Crystal	System	Functional	Remark	Site-to-site spread (1σ) in formation energy next to voids for charge state 0 [eV]
an interstitial N2 molecule in amorphous InGaZnO4 of low density (4.75 g/cm³)	Fermi level at the conduction band minimum, against N2 gas	r2SCAN meta-GGA	a learned potential made the glass; not checked against measurements; without dispersion	0.03